Computed values

1. Ca₂IrO₄ (Cmmm, orthorhombic): PBEsol bulk modulus 108 GPa
2. Ga₂AlBAs₄ (Cm, monoclinic): r2SCAN mean electron effective mass 0.28 m_e
3. Sr₂Mn₂SnO₈ (C2/m, monoclinic), (110) surface plane, film thickness 5.2 Å: r²SCAN+rVV10 (remark: doubtful: the result may have an error that comes from the set-up or the analysis) largest spin moment on one atom 2.388 μB
4. PuCl₃ (plutonium trichloride) (P6₃/m, hexagonal): PBEsol (remark: doubtful) density of states within about 0.4 eV of the Fermi level 1.760 states/eV per atom, spin polarisation near the Fermi level 100 %
5. ordered Sn₀.₁₂₅Ge₀.₂₅Si₀.₆₂₅ (I-42m, tetragonal): SCAN0 calculated widest gap near the Fermi level 1.797 eV, calculated gap between filled and empty levels 1.797 eV
6. Ca₂PdZn₄Si₃ (P-4m2, tetragonal), point defect Au_Zn (site 3 of 3), site fraction 1/12: PET-OMat-S (machine-learned potential) substitution energy -0.44 eV
7. La₂Pt₂Au (P4/mbm, tetragonal), (101) surface plane, film thickness 12.1 Å: r2SCAN surface energy 1.10 J/m2
8. Ag₃PSe₄ (P-43n, cubic), point defect Oᵢ[0], 32-site supercell, all Δμ = 0 relative to the elemental phases: SevenNet-0 (machine-learned potential) formation energy 0.78 eV
9. Zr₃ZnIn₂ (P4/mmm, tetragonal), (110) surface plane, film thickness 6.5 Å: HSE06 (remark: doubtful: it includes the strain energy of another functional's geometry) surface energy 1.49 J/m2
10. TlCdAsBr6 (P312): r2SCAN lattice constant a 7.021 Å, lattice constant c 7.267 Å, density 4.663 g/cm³, mean distance to the nearest neighbour 2.754 Å, shortest distance between two atoms 2.671 Å
11. SiC (silicon carbide) (P3m1, trigonal), point defect Be_Si (site 1 of 5), 20% Be substitution: PBEsol reflectance at 589 nm 30.24 %, refractive index at 589 nm 1.367, extinction coefficient at 589 nm 1.495, refractive index at 193 nm 3.436, extinction coefficient at 193 nm 1.674
12. La₄YSn₃ (I4/mcm, tetragonal), (101) surface plane, film thickness 5.6 Å: PBEsol calculated band gap 0.00 eV
13. AgTl₂CrCl₆ (C2/m, monoclinic), (010) surface plane, film thickness 6.9 Å: r2SCAN net magnetic moment 0.30 μB/atom
14. CaMg₆Gd (P-6m2, hexagonal): r2SCAN volume 26.0 Å³/atom
15. La₃Rh₂ (R-3, rhombohedral), point defect Hf_La (4-fold site), site fraction 1/18: r²SCAN+SOC (remark: doubtful: it includes the strain energy of another functional's geometry) substitution energy 0.60 eV
16. NbW3S2Se6 (Imm2), neutral Se-on-W antisite (next to 4 S and 2 Se), 24-atom cell: r2SCAN density of states within about 0.4 eV of the Fermi level 0.202 states/eV per atom